Compound	System	Functional	Remark	Excess energy per surface area (mean of both faces, relative to the crystal and free HF and H2O at 0 K) [J/m²]	Energy relative to the bulk monoclinic (P21/c) phase and free HF and H2O at 0 K [meV per cation]	Vacuum level at the polarization's positive face minus that at its negative face [eV]
a free-standing (001) film of 6 cation layers cut from polar orthorhombic (Pca21) Hf0.5Zr0.5O2	polar axis c, Hf and Zr in alternate planes, with 1 × (O replaced by 2 F) on each face per 26 Å² cell, faces named by its polarization as cut	r2SCAN on r2SCAN+rVV10 geometries	not checked against measurements; the film left that phase as it relaxed, and what it became depends on the search	-0.043	43.6	-0.16